Calculated properties

MgHgS2 (space group R-3m), +1% biaxial strain in the (0001) plane
functional: DFT-PBEsol
calculated lowest direct band-gap energy E_dir: 2.138 eV